DFT results

We ran HSE06 (relaxed in HSE06) + transition-state theory with r²SCAN prefactors on low-density a-InGaZnO4 containing one V_O, ρ = 5.24 g cm⁻³ (sample average) (remark: a learned potential made the glass; not checked against measurements) and found that its log₁₀(D / cm² s⁻¹) in charge state +2 at 100 °C is -23.5, its log₁₀(D / cm² s⁻¹) in charge state +2 at 200 °C is -18.7, its log₁₀(D / cm² s⁻¹) in charge state +2 at 300 °C is -15.6 and its log₁₀(D / cm² s⁻¹) in charge state +2 at 400 °C is -13.5.

When an O vacancy in amorphous In-Ga oxide (In:Ga = 1:5) (180-atom sample no. 2) is calculated with DD-PBE0 + transition-state theory with r²SCAN prefactors (remark: a learned potential made the glass; not checked against measurements), the log₁₀(D / cm² s⁻¹) in charge state +2 at 100 °C is -22.1, the log₁₀(D / cm² s⁻¹) in charge state +2 at 200 °C is -17.9, the log₁₀(D / cm² s⁻¹) in charge state +2 at 300 °C is -15.2 and the log₁₀(D / cm² s⁻¹) in charge state +2 at 400 °C is -13.3.

When interstitial H in amorphous In-Ga-Zn oxide (In:Ga:Zn = 2:1:2) (161-atom sample no. 1) is calculated with HSE06 + transition-state theory with r²SCAN prefactors (remark: a learned potential made the glass; the activation energy is too high, to judge by measurements), the log₁₀(D / cm² s⁻¹) in charge state +1 at 100 °C is -16.1, the log₁₀(D / cm² s⁻¹) in charge state +1 at 200 °C is -12.9, the log₁₀(D / cm² s⁻¹) in charge state +1 at 300 °C is -10.8 and the log₁₀(D / cm² s⁻¹) in charge state +1 at 400 °C is -9.3.

When V_O in a-Ga-Zn-O (Ga:Zn = 5:1) (model 8 (174 atoms/cell)) is calculated with r²SCAN + transition-state theory (remark: a learned potential made the glass; not checked against measurements), the log₁₀(D / cm² s⁻¹) in charge state +2 at 100 °C is -26.7, the log₁₀(D / cm² s⁻¹) in charge state +2 at 200 °C is -21.3, the log₁₀(D / cm² s⁻¹) in charge state +2 at 300 °C is -17.8 and the log₁₀(D / cm² s⁻¹) in charge state +2 at 400 °C is -15.4.

We ran HSE06 + transition-state theory with r²SCAN prefactors on H_i in a-In-Ga-Zn-O (In:Ga:Zn = 5:1:6) (sample average) (remark: a learned potential made the glass; the activation energy is too high, to judge by measurements) and found that its log₁₀(D / cm² s⁻¹) in charge state +1 at 100 °C is -15.9, its log₁₀(D / cm² s⁻¹) in charge state +1 at 200 °C is -12.8, its log₁₀(D / cm² s⁻¹) in charge state +1 at 300 °C is -10.9 and its log₁₀(D / cm² s⁻¹) in charge state +1 at 400 °C is -9.5.

We ran DD-PBE0 + transition-state theory with r²SCAN prefactors on interstitial H in non-crystalline In-Zn oxide of metal ratio In:Zn = 1:2 (model 2 (156 atoms/cell)) (remark: a learned potential made the glass; the activation energy is too high, to judge by measurements; corrected for the glass's own relaxation) and found that its log₁₀(D / cm² s⁻¹) in charge state +1 at 100 °C is -19.4, its log₁₀(D / cm² s⁻¹) in charge state +1 at 200 °C is -15.6, its log₁₀(D / cm² s⁻¹) in charge state +1 at 300 °C is -13.1 and its log₁₀(D / cm² s⁻¹) in charge state +1 at 400 °C is -11.4.

When an O vacancy in amorphous Ga-Zn oxide (Ga:Zn = 2:1) (168-atom sample no. 3) is calculated with HISS + transition-state theory with r²SCAN prefactors (remark: a learned potential made the glass; not checked against measurements), the common logarithm of the defect's effective diffusion coefficient in cm² s⁻¹, 100 °C, EF = EC, trapping at charge 0 included is -37.1, the common logarithm of the defect's effective diffusion coefficient in cm² s⁻¹, 200 °C, EF = EC, trapping at charge 0 included is -29.3, the common logarithm of the defect's effective diffusion coefficient in cm² s⁻¹, 300 °C, EF = EC, trapping at charge 0 included is -24.3 and the common logarithm of the defect's effective diffusion coefficient in cm² s⁻¹, 400 °C, EF = EC, trapping at charge 0 included is -20.8.

When interstitial H in non-crystalline Ga-Zn oxide of metal ratio Ga:Zn = 1:2 (model 6 (156 atoms/cell)) is calculated with HISS + transition-state theory with r²SCAN prefactors (remark: a learned potential made the glass; the activation energy is too high, to judge by measurements; a lower path may be missing), the log₁₀(D / cm² s⁻¹) in charge state +1 at 100 °C is -18.2, the log₁₀(D / cm² s⁻¹) in charge state +1 at 200 °C is -14.6, the log₁₀(D / cm² s⁻¹) in charge state +1 at 300 °C is -12.2 and the log₁₀(D / cm² s⁻¹) in charge state +1 at 400 °C is -10.5.

When interstitial H in non-crystalline In-Ga oxide of metal ratio In:Ga = 2:1 (model 5 (180 atoms/cell)) is calculated with r²SCAN + transition-state theory (remark: a learned potential made the glass; the activation energy is too high, to judge by measurements), the log₁₀(D / cm² s⁻¹) in charge state +1 at 100 °C is -18.8, the log₁₀(D / cm² s⁻¹) in charge state +1 at 200 °C is -15.1, the log₁₀(D / cm² s⁻¹) in charge state +1 at 300 °C is -12.7 and the log₁₀(D / cm² s⁻¹) in charge state +1 at 400 °C is -11.0.

We ran HSE06 + transition-state theory with r²SCAN prefactors on an O vacancy in amorphous In-Ga oxide (In:Ga = 3:1) (180-atom sample no. 6) (remark: a learned potential made the glass; not checked against measurements; corrected for the glass's own relaxation) and found that its log₁₀(D / cm² s⁻¹) in charge state +2 at 100 °C is -18.1, its log₁₀(D / cm² s⁻¹) in charge state +2 at 200 °C is -14.4, its log₁₀(D / cm² s⁻¹) in charge state +2 at 300 °C is -12.0 and its log₁₀(D / cm² s⁻¹) in charge state +2 at 400 °C is -10.4.

When V_O in a-Ga2O3 (sample average) is calculated with r²SCAN + transition-state theory (remark: a learned potential made the glass; not checked against measurements), the common logarithm of the defect's effective diffusion coefficient in cm² s⁻¹, 100 °C, EF = EC, trapping at charge 0 included is -26.6, the common logarithm of the defect's effective diffusion coefficient in cm² s⁻¹, 200 °C, EF = EC, trapping at charge 0 included is -21.2, the common logarithm of the defect's effective diffusion coefficient in cm² s⁻¹, 300 °C, EF = EC, trapping at charge 0 included is -17.7 and the common logarithm of the defect's effective diffusion coefficient in cm² s⁻¹, 400 °C, EF = EC, trapping at charge 0 included is -15.2.

When oxygen vacancy in amorphous indium–gallium–zinc oxide (In:Ga:Zn atomic ratio 1:3:2) (model 3 (168 atoms/cell)) is calculated with r²SCAN + transition-state theory (remark: a learned potential made the glass; not checked against measurements), the common logarithm of the defect's effective diffusion coefficient in cm² s⁻¹, 100 °C, EF = EC, trapping at charge 0 included is -20.3, the common logarithm of the defect's effective diffusion coefficient in cm² s⁻¹, 200 °C, EF = EC, trapping at charge 0 included is -16.4, the common logarithm of the defect's effective diffusion coefficient in cm² s⁻¹, 300 °C, EF = EC, trapping at charge 0 included is -13.9 and the common logarithm of the defect's effective diffusion coefficient in cm² s⁻¹, 400 °C, EF = EC, trapping at charge 0 included is -12.2.

When V_O in a-Ga-Zn-O (Ga:Zn = 1:1) (model 6 (162 atoms/cell)) is calculated with HSE06 (relaxed in HSE06) + transition-state theory with r²SCAN prefactors (remark: a learned potential made the glass; not checked against measurements), the log₁₀(D / cm² s⁻¹) in charge state +2 at 100 °C is -23.8, the log₁₀(D / cm² s⁻¹) in charge state +2 at 200 °C is -19.3, the log₁₀(D / cm² s⁻¹) in charge state +2 at 300 °C is -16.4 and the log₁₀(D / cm² s⁻¹) in charge state +2 at 400 °C is -14.3.

When oxygen vacancy in amorphous indium–gallium–zinc oxide (In:Ga:Zn atomic ratio 3:1:2) (model 2 (168 atoms/cell)) is calculated with HSE06 (relaxed in HSE06) + transition-state theory with r²SCAN prefactors (remark: a learned potential made the glass; not checked against measurements), the log₁₀(D / cm² s⁻¹) in charge state +2 at 100 °C is -21.2, the log₁₀(D / cm² s⁻¹) in charge state +2 at 200 °C is -17.2, the log₁₀(D / cm² s⁻¹) in charge state +2 at 300 °C is -14.6 and the log₁₀(D / cm² s⁻¹) in charge state +2 at 400 °C is -12.8.

We ran HSE06 (relaxed in HSE06) + transition-state theory with r²SCAN prefactors on H_i in a-In-Ga-Zn-O (In:Ga:Zn = 1:2:1) (model 5 (171 atoms/cell)) (remark: a learned potential made the glass; the activation energy is too high, to judge by measurements; the highest saddle's energy is only estimated) and found that its common logarithm of the defect's effective diffusion coefficient in cm² s⁻¹, 100 °C, EF = EC, trapping at charge -1 included is -16.8, its common logarithm of the defect's effective diffusion coefficient in cm² s⁻¹, 200 °C, EF = EC, trapping at charge -1 included is -13.6, its common logarithm of the defect's effective diffusion coefficient in cm² s⁻¹, 300 °C, EF = EC, trapping at charge -1 included is -11.5 and its common logarithm of the defect's effective diffusion coefficient in cm² s⁻¹, 400 °C, EF = EC, trapping at charge -1 included is -10.1.

When oxygen vacancy in amorphous indium–gallium–zinc oxide (In:Ga:Zn atomic ratio 1:4:1) (model 5 (174 atoms/cell)) is calculated with DD-PBE0 + transition-state theory with r²SCAN prefactors (remark: a learned potential made the glass; not checked against measurements; the highest saddle's energy is only estimated), the log₁₀(D / cm² s⁻¹) in charge state +2 at 100 °C is -22.4, the log₁₀(D / cm² s⁻¹) in charge state +2 at 200 °C is -17.7, the log₁₀(D / cm² s⁻¹) in charge state +2 at 300 °C is -14.7 and the log₁₀(D / cm² s⁻¹) in charge state +2 at 400 °C is -12.7.

When interstitial H in amorphous In-Zn oxide (In:Zn = 1:1) (162-atom sample no. 3) is calculated with HSE06 + transition-state theory with r²SCAN prefactors (remark: a learned potential made the glass; the activation energy is too high, to judge by measurements), the log₁₀(D / cm² s⁻¹) in charge state +1 at 100 °C is -15.3, the log₁₀(D / cm² s⁻¹) in charge state +1 at 200 °C is -12.4, the log₁₀(D / cm² s⁻¹) in charge state +1 at 300 °C is -10.4 and the log₁₀(D / cm² s⁻¹) in charge state +1 at 400 °C is -9.1.

We ran r²SCAN + transition-state theory on oxygen vacancy in amorphous indium–gallium–zinc oxide (In:Ga:Zn atomic ratio 1:3:6) (model 6 (154 atoms/cell)) (remark: a learned potential made the glass; not checked against measurements; corrected for the glass's own relaxation) and found that its common logarithm of the defect's effective diffusion coefficient in cm² s⁻¹, 100 °C, EF = EC, trapping at charge 0 included is -21.6, its common logarithm of the defect's effective diffusion coefficient in cm² s⁻¹, 200 °C, EF = EC, trapping at charge 0 included is -17.7, its common logarithm of the defect's effective diffusion coefficient in cm² s⁻¹, 300 °C, EF = EC, trapping at charge 0 included is -15.1 and its common logarithm of the defect's effective diffusion coefficient in cm² s⁻¹, 400 °C, EF = EC, trapping at charge 0 included is -13.3.

We ran HSE06 + transition-state theory with r²SCAN prefactors on oxygen vacancy in amorphous indium–gallium–zinc oxide (In:Ga:Zn atomic ratio 10:1:1) (model 7 (177 atoms/cell)) (remark: a learned potential made the glass; not checked against measurements; the highest saddle's energy is only estimated; corrected for the glass's own relaxation) and found that its log₁₀(D / cm² s⁻¹) in charge state +2 at 100 °C is -17.5, its log₁₀(D / cm² s⁻¹) in charge state +2 at 200 °C is -14.3, its log₁₀(D / cm² s⁻¹) in charge state +2 at 300 °C is -12.3 and its log₁₀(D / cm² s⁻¹) in charge state +2 at 400 °C is -10.8.

We ran HSE06 (relaxed in HSE06) + transition-state theory with r²SCAN prefactors on interstitial H in amorphous In-Ga-Zn oxide (In:Ga:Zn = 2:3:1) (174-atom sample no. 7) (remark: a learned potential made the glass; the activation energy is too high, to judge by measurements) and found that its log₁₀(D / cm² s⁻¹) in charge state +1 at 100 °C is -20.0, its log₁₀(D / cm² s⁻¹) in charge state +1 at 200 °C is -16.1, its log₁₀(D / cm² s⁻¹) in charge state +1 at 300 °C is -13.6 and its log₁₀(D / cm² s⁻¹) in charge state +1 at 400 °C is -11.8.

When oxygen vacancy in amorphous indium–gallium–zinc oxide (In:Ga:Zn atomic ratio 2:1:1) (model 8 (171 atoms/cell)) is calculated with r²SCAN + transition-state theory (remark: a learned potential made the glass; not checked against measurements), the common logarithm of the defect's effective diffusion coefficient in cm² s⁻¹, 100 °C, EF = EC, trapping at charge 0 included is -23.5, the common logarithm of the defect's effective diffusion coefficient in cm² s⁻¹, 200 °C, EF = EC, trapping at charge 0 included is -19.0 and the common logarithm of the defect's effective diffusion coefficient in cm² s⁻¹, 300 °C, EF = EC, trapping at charge 0 included is -16.1.

We ran HISS + transition-state theory with r²SCAN prefactors on an O vacancy in amorphous In-Ga-Zn oxide (In:Ga:Zn = 1:1:2) (162-atom sample no. 1) (remark: a learned potential made the glass; not checked against measurements; corrected for the glass's own relaxation) and found that its log₁₀(D / cm² s⁻¹) in charge state +2 at 100 °C is -20.0, its log₁₀(D / cm² s⁻¹) in charge state +2 at 200 °C is -15.6, its log₁₀(D / cm² s⁻¹) in charge state +2 at 300 °C is -12.9 and its log₁₀(D / cm² s⁻¹) in charge state +2 at 400 °C is -11.0.

When H_i in a-In-Ga-Zn-O (In:Ga:Zn = 3:1:1) (model 3 (168 atoms/cell)) is calculated with DD-PBE0 + transition-state theory with r²SCAN prefactors (remark: a learned potential made the glass; the activation energy is too high, to judge by measurements; corrected for the glass's own relaxation), the log₁₀(D / cm² s⁻¹) in charge state +1 at 100 °C is -17.6, the log₁₀(D / cm² s⁻¹) in charge state +1 at 200 °C is -14.1, the log₁₀(D / cm² s⁻¹) in charge state +1 at 300 °C is -11.9 and the log₁₀(D / cm² s⁻¹) in charge state +1 at 400 °C is -10.3.

We ran HSE06 + transition-state theory with r²SCAN prefactors on interstitial H in amorphous In-Ga oxide (In:Ga = 1:2) (180-atom sample no. 4) (remark: a learned potential made the glass; the activation energy is too high, to judge by measurements) and found that its log₁₀(D / cm² s⁻¹) in charge state +1 at 100 °C is -22.1, its log₁₀(D / cm² s⁻¹) in charge state +1 at 200 °C is -17.8, its log₁₀(D / cm² s⁻¹) in charge state +1 at 300 °C is -15.0 and its log₁₀(D / cm² s⁻¹) in charge state +1 at 400 °C is -13.0.

We ran r²SCAN + transition-state theory on H_i in a-In-Ga-Zn-O (In:Ga:Zn = 5:1:3) (model 3 (168 atoms/cell)) (remark: a learned potential made the glass; the activation energy is too high, to judge by measurements) and found that its log₁₀(D / cm² s⁻¹) in charge state +1 at 100 °C is -17.9, its log₁₀(D / cm² s⁻¹) in charge state +1 at 200 °C is -14.5, its log₁₀(D / cm² s⁻¹) in charge state +1 at 300 °C is -12.3 and its log₁₀(D / cm² s⁻¹) in charge state +1 at 400 °C is -10.7.

We ran HSE06 + transition-state theory with r²SCAN prefactors on interstitial H in non-crystalline In-Zn oxide of metal ratio In:Zn = 1:3 (sample average) (remark: a learned potential made the glass; the activation energy is too high, to judge by measurements) and found that its common logarithm of the defect's effective diffusion coefficient in cm² s⁻¹, 100 °C, EF = EC, trapping at charge -1 included is -19.0, its common logarithm of the defect's effective diffusion coefficient in cm² s⁻¹, 200 °C, EF = EC, trapping at charge -1 included is -15.2, its common logarithm of the defect's effective diffusion coefficient in cm² s⁻¹, 300 °C, EF = EC, trapping at charge -1 included is -12.7 and its common logarithm of the defect's effective diffusion coefficient in cm² s⁻¹, 400 °C, EF = EC, trapping at charge -1 included is -11.0.

We ran HSE06 (relaxed in HSE06) + transition-state theory with r²SCAN prefactors on H_i in a-In-Ga-Sn-O (In:Ga:Sn = 4:1:1) (model 1 (155 atoms/cell)) (remark: a learned potential made the glass; the activation energy is too high, to judge by measurements) and found that its log₁₀(D / cm² s⁻¹) in charge state +1 at 100 °C is -19.5, its log₁₀(D / cm² s⁻¹) in charge state +1 at 200 °C is -15.8, its log₁₀(D / cm² s⁻¹) in charge state +1 at 300 °C is -13.4 and its log₁₀(D / cm² s⁻¹) in charge state +1 at 400 °C is -11.7.

We ran HISS + transition-state theory with r²SCAN prefactors on interstitial H in amorphous In-Ga-Zn oxide (In:Ga:Zn = 2:2:1) (168-atom sample no. 3) (remark: a learned potential made the glass; the activation energy is too high, to judge by measurements) and found that its log₁₀(D / cm² s⁻¹) in charge state +1 at 100 °C is -19.2, its log₁₀(D / cm² s⁻¹) in charge state +1 at 200 °C is -15.6, its log₁₀(D / cm² s⁻¹) in charge state +1 at 300 °C is -13.2 and its log₁₀(D / cm² s⁻¹) in charge state +1 at 400 °C is -11.5.

We ran HSE06 + transition-state theory with r²SCAN prefactors on an O vacancy in amorphous In-Ga-Zn oxide (In:Ga:Zn = 3:2:1) (174-atom sample no. 7) (remark: a learned potential made the glass; not checked against measurements) and found that its common logarithm of the defect's effective diffusion coefficient in cm² s⁻¹, 100 °C, EF = EC, trapping at charge 0 included is -16.4, its common logarithm of the defect's effective diffusion coefficient in cm² s⁻¹, 200 °C, EF = EC, trapping at charge 0 included is -13.3, its common logarithm of the defect's effective diffusion coefficient in cm² s⁻¹, 300 °C, EF = EC, trapping at charge 0 included is -11.3 and its common logarithm of the defect's effective diffusion coefficient in cm² s⁻¹, 400 °C, EF = EC, trapping at charge 0 included is -10.0.